Calculated properties

HSE06 + SOC gives electrons in SrZrGeO5 in C2/c a S (900 K, doping 1e+18 cm⁻³) of -556 μV K⁻¹, a S (900 K, doping 1e+19 cm⁻³) of -359 μV K⁻¹, a S (900 K, doping 1e+20 cm⁻³) of -175 μV K⁻¹ and a S (900 K, doping 1e+21 cm⁻³) of -55 μV K⁻¹.
HSE06 + SOC predicts that p-type conduction in AlVO<sub>4</sub> in C2/m has a S (900 K, doping 1e+18 cm⁻³) of 870 μV K⁻¹, a S (900 K, doping 1e+19 cm⁻³) of 672 μV K⁻¹, a S (900 K, doping 1e+20 cm⁻³) of 474 μV K⁻¹ and a S (900 K, doping 1e+21 cm⁻³) of 276 μV K⁻¹.
HSE06 + SOC predicts that p-type conduction in CaPdF<sub>6</sub> in R-3 (remark: The holes are so heavy that they may hop rather than move in bands, which the calculation assumes) has a S (900 K, doping 1e+18 cm⁻³) of 893 μV K⁻¹, a S (900 K, doping 1e+19 cm⁻³) of 694 μV K⁻¹, a S (900 K, doping 1e+20 cm⁻³) of 496 μV K⁻¹ and a S (900 K, doping 1e+21 cm⁻³) of 296 μV K⁻¹.
r2SCAN + SOC predicts that electron transport in Ca<sub>2</sub>Bi<sub>2</sub>Se<sub>5</sub> in P-3m1 (remark: The undoped crystal's own electrons and holes change the coefficient by 10 μV/K or more up to 10¹⁸ per cm³ at 600 K and up to 10¹⁹ at 900 K, and the second set's often at heavier doping and lower temperature too. Those values hang on the gap, and on giving electrons and holes the same relaxation time. r2SCAN usually makes a gap too narrow. HSE06 gives these bands a gap of 0.72 eV) has a S (900 K, doping 1e+18 cm⁻³) of -213 μV K⁻¹, a S (900 K, doping 1e+19 cm⁻³) of -320 μV K⁻¹ and a S (900 K, doping 1e+20 cm⁻³) of -173 μV K⁻¹.
HSE06 + SOC predicts that electrons in C2H5KN3O4PS in P-1 has a S (900 K, doping 1e+18 cm⁻³) of -741 μV K⁻¹, a S (900 K, doping 1e+19 cm⁻³) of -543 μV K⁻¹, a S (900 K, doping 1e+20 cm⁻³) of -344 μV K⁻¹ and a S (900 K, doping 1e+21 cm⁻³) of -135 μV K⁻¹.
r2SCAN + SOC gives p-type conduction in Ca<sub>2</sub>TiO<sub>4</sub> in Pnma a S (900 K, doping 1e+18 cm⁻³) of 801 μV K⁻¹, a S (900 K, doping 1e+19 cm⁻³) of 603 μV K⁻¹, a S (900 K, doping 1e+20 cm⁻³) of 405 μV K⁻¹ and a S (900 K, doping 1e+21 cm⁻³) of 211 μV K⁻¹.
HSE06 + SOC predicts that p-type conduction in PbZrS<sub>3</sub> in Pnma has a S (900 K, doping 1e+18 cm⁻³) of 679 μV K⁻¹, a S (900 K, doping 1e+19 cm⁻³) of 481 μV K⁻¹, a S (900 K, doping 1e+20 cm⁻³) of 286 μV K⁻¹ and a S (900 K, doping 1e+21 cm⁻³) of 116 μV K⁻¹.
r2SCAN + SOC gives p-type conduction in CaBiCuS<sub>3</sub> in P2<sub>1</sub>/m (remark: The undoped crystal's own electrons and holes change the coefficient by 10 μV/K or more up to 10¹⁹ per cm³ at 600 K and up to 10²⁰ at 900 K, and the second set's often at heavier doping and lower temperature too. Those values, of which some even have their sign reversed, hang on the gap, and on giving electrons and holes the same relaxation time. r2SCAN usually makes a gap too narrow. HSE06 gives these bands a gap of 1.22 eV) a S (900 K, doping 1e+18 cm⁻³) of -60 μV K⁻¹, a S (900 K, doping 1e+19 cm⁻³) of 103 μV K⁻¹, a S (900 K, doping 1e+20 cm⁻³) of 285 μV K⁻¹ and a S (900 K, doping 1e+21 cm⁻³) of 96 μV K⁻¹.